Calculated properties

Calculations on an extra F atom in amorphous Ti42Si8N50 (in one cell, at the highest saddle of the easiest endless path, with nearby atoms Si 1.71, Ti 2.23, Ti 2.40, Ti 2.42 Å away) with DFT-r2SCAN (remark: a learned potential made the glass; no mode is imaginary here, as the unstable one also moves the host) yield a F vib. freq. (lowest of 3, fixed host) of 168 cm-1, a ν2 of F (fixed host, ν1 ≤ ν2 ≤ ν3) of 259 cm-1 and a fluorine vibrational wavenumber in the fixed host (highest of three modes) of 537 cm-1. With DFT-r2SCAN, we obtain for one fluorine atom introduced into the amorphous MoN structure (in one cell, at the highest saddle of the easiest endless path, with nearby atoms Mo 2.06, Mo 2.07, Mo 2.14, N 2.21, N 2.23, N 2.33, Mo 2.51 Å away) (remark: a learned potential made the glass; no mode is imaginary here, as the unstable one also moves the host) a F vib. freq. (lowest of 3, fixed host) of 242 cm-1, a ν2 of F (fixed host, ν1 ≤ ν2 ≤ ν3) of 460 cm-1 and a fluorine vibrational wavenumber in the fixed host (highest of three modes) of 597 cm-1.